Computed values

We ran r2SCAN+rVV10 on the ligand transfer O* + SOCl2 → O-SOCl* + Cl*, which hands Cl to a top Zr atom (originally bonded to 6 O) on bare monoclinic ZrO2(-111) (1.33 nm² cell) (remark: the ligand ends on another atom) and found that its length of the new Cl-Zr bond in the product is 3.14 Å and its length of the new S-O bond in the product is 1.52 Å.